| Compound | Space group | System | Method | Remark | Result |
|---|---|---|---|---|---|
| CoB | Pnma | dilute As solute | DFT-r2SCAN | it replaces B; with a chemical potential of -0.57 eV for the replaced atom | enthalpy of solution from the pure element 3.15 eV |
| inverse spinel Ga2MgO4 | Imma | native oxygen interstitial (O_i) | r2SCAN with HSE06 band edges | further charges may be stable | number of unpaired electrons (q = +1) 1; number of unpaired electrons (q = 0) 0.00; number of unpaired electrons (q = -2) 0.00 |
| CaO8Zn7 | P3m1 | Ca and Zn on each other's sites, charge: 0 | DFT-r2SCAN | - | swap energy ΔE_swap for two nearby atoms -0.36 eV |
| C4N4PtZn | P42/mcm | (111)-oriented surface, terminated by half a plane of Pt, with ZnCN beneath, from the bulk band edges | DFT-r2SCAN | - | IP 7.9 eV |
| AgPSr | P63/mmc | cadmium substituting for silver (CdAg) | r2SCAN with HSE06 band edges | - | number of unpaired electrons (q = +1) 0.00; number of unpaired electrons (q = 0) 1 |
| LaNiP | P63/mmc | (0001)-oriented surface, terminated by half a plane of La, with NiP beneath | DFT-r2SCAN | - | surface energy 1.5 J m⁻² |
| BaRh2Si9 | C2/c | hydrogen interstitial (H_i) | DD-RSH-CAM | - | (+1/0) thermodynamic transition level above the valence band edge 0.17 eV; donor ionization energy (+1/0) 0.00 eV |
| alpha-Ga2O3 | - | oxygen vacancy defect (VO), in the growth that favours it most | r2SCAN with HSE06 band edges | further charges may be stable | formation energy with the Fermi level at midgap 0.24 eV |